DFT results

* Ga₁₅BN₁₆ in P3m1: r²SCANh E_form -0.65 eV atom⁻¹
* Na7Lu8PdS16 in C2/m: HSE E_form -1.92 eV atom⁻¹
* β-V₂O₅, Cl interstitial defect: the study of a defect in HSE06 (on r²SCAN+rVV10's structures) donor level below the CBM (HSE06) 0.93 eV, depth of the deepest CTL from the closest band edge (HSE06 hybrid functional) 1.40 eV
* Ba2CuO2Cl in R-3m, (0001) surface: r²SCAN+rVV10 surface energy σ 0.59 J/m2
* (0001)-oriented Sr₂CuO₂Br surface in R3̄m: r²SCAN+rVV10 (remark: may be polar) surface energy σ 1.53 J/m2
* La2AsSe in P4/mmm, (110) surface: r²SCAN+rVV10 electron work function 2.70 eV
* Ca2Ir2Cd in Immm, (001) surface: r²SCAN electron work function 1.94 eV
* Ga₂₇As₂₆S in F4̄3m: r²SCAN E_form -0.44 eV atom⁻¹
* (011̄1)-oriented BaGaGeH surface in P3m1: r²SCAN+rVV10 (remark: may be polar) surface energy σ 1.01 J/m2
* BeB₂ (beryllium boride) in Cmcm: r²SCAN+rVV10 calculated energy gap 0.00 eV
* Sc-In compound ScIn₃ in I4/mmm: r²SCAN+rVV10 calculated energy gap 0.00 eV
* InP (indium phosphide), H interstitial defect: r²SCAN, against HSE06's band edges deepest defect transition level, from the nearer of the VBM and CBM 0.20 eV, position of the defect's donor level below E_CBM 0.20 eV